Computed values

Zr₃NiO (space group Cmcm, orthorhombic), Si incorporated on the Ni sublattice, on 1 of 6 sublattice sites | N12 | substitution energy -1.12 eV
cubic antiperovskite Ba₃SnO, Br incorporated on the O sublattice, on 1 of 8 sublattice sites | AM05 (remark: doubtful: it includes the strain energy of another functional's geometry) | substitution energy 3.49 eV